{"compound": "ZnCdO2", "space_group": "Pna21", "method": "optPBE-vdW", "remark": "doubtful: it includes the strain energy of another functional's geometry", "ΔHf [eV atom⁻¹]": -1.37}